{"compound": "2H-molybdenum(IV) selenide", "system": "Al-for-Mo substitution", "method": "r2SCAN+rVV10", "distance from the Al atom to its nearest neighbour, Se (charge -3) [Å]": 2.51, "displacement of the Al atom from the lattice site (charge -3) [Å]": 0.02}
{"compound": "alpha-GeSe", "space_group": "Pnma", "system": "Al on Ge's site", "method": "HSE06", "distance from the Al atom to its nearest neighbour, Se (charge +1) [Å]": 2.35, "displacement of the Al atom from the lattice site (charge +1) [Å]": 0.62, "distance from the Al atom to its nearest neighbour, Se (charge 0) [Å]": 2.45, "displacement of the Al atom from the lattice site (charge 0) [Å]": 0.16, "distance from the Al atom to its nearest neighbour, Se (charge -1) [Å]": 2.49, "displacement of the Al atom from the lattice site (charge -1) [Å]": 0.17}
{"compound": "2H-tungsten(IV) selenide", "system": "Al in an interstitial position", "method": "HSE06", "distance from the Al atom to its nearest neighbour, Se (charge +3) [Å]": 2.51, "distance from the Al atom to its nearest neighbour, Se (charge +2) [Å]": 2.55, "distance from the Al atom to its nearest neighbour, Se (charge +1) [Å]": 2.58}